Compound, Space group, Method, Calculated bandgap [eV]
P2RbRh2, "I4/mmm, #139", r2SCAN+rVV10, 0.0